Formula, Case, Method, Remark, Result
Al vacancy on Al-terminated D513 Cu2Al3(0001), non-reconstructed surface, PBEsol, "the same calculation in r2SCAN missed its lab check on pure metals' adatoms; another, rearranged cut of this plane is lower; this ideal face wouldn't be stable in equilibrium", "migration barrier 0.57 eV; activation energy for diffusion (formation + migration), stoichiometric crystal at 300 °C 1.98 eV"
CH₃ on Co/Si-terminated CoSi(100) with 7.7 preadsorbed O atoms/nm², cell cross-section 1.17 nm^2, RPBE//rev-vdW-DF2, the same calculation in rev-vdW-DF2 missed its lab check on clean surfaces; the surface itself rearranges; the layer rearranges into a lower form than its reference; the layer has a lower arrangement that the search missed, adsorption energy E_ads (negative = bound) -2.11 eV; adsorption energy penalty vs. the clean surface (positive = weaker binding) -0.33 eV